Compound	Symmetry	Method	Remark	Energy of mixing from Cu2CdSiS2Te2 and Cu2CdSiSe2Te2 in the C2 structure [meV/atom]
triclinic CdCu$_{2}$SiSeSTe$_{2}$	#1	MS2	doubtful: it includes the strain energy of another functional's geometry	0.612